Simulation summary

r2SCAN predicts that Y2Rh5Zn2Ga (P4/mbm) has a nearest neighbours (Rh–Zn) of 2.46 Å, a nearest neighbours (Rh–Ga) of 2.67 Å and a nearest neighbours (Y–Zn) of 2.72 Å.